Compound & Symmetry & System & Theory & Remark & Formation enthalpy [eV] \\
\hline
ordered Sc0.25In0.5Al0.25N & R-3m, #166 & neutral interstitial oxygen atom, pure-element reservoirs, 32-atom supercell & r²SCAN & - & 0.37 \\
Ti3TaRu3Co & P4mm, #99 & neutral titanium vacancy (site 3 of 3), pure-element reservoirs, 32-atom supercell & GGA-PBEsol & - & 3.66 \\
Hf2ZrCo2Si3 & Cmcm & neutral Si vacancy (next to 2 Co, 4 Hf and 3 Zr), 48-atom cell, from the pure elements & HSE & doubtful: it includes the strain energy of another functional's geometry & 4.15 \\
La2Pd3Zn6 & P31m, #157 & neutral native zinc interstitial, pure-element reservoirs, 33-atom supercell & MS0 & doubtful: it includes the strain energy of another functional's geometry & 0.65 \\
ordered ZrSb0.5As0.25P0.25 & P-3m1, #164 & neutral arsenic vacancy, pure-element reservoirs, 32-atom supercell & GGA-PBEsol & - & 4.27 \\
ordered W0.75Mo0.25Ru3 & Pmm2, #25 & neutral ruthenium vacancy (site 2 of 8), pure-element reservoirs, 32-atom supercell & r²SCAN & - & 2.74 \\
Sn5Ge3Si4 & P3m1 & neutral Sn vacancy (site 5 of 5), 36-atom cell, from the pure elements & GGA-PBEsol & doubtful: a label or description may not fit the structure that was computed & -0.22 \\
YFBr2 & - & neutral yttrium vacancy in a sheet, pure-element reservoirs, 36-atom supercell & r²SCAN & - & 12.89 \\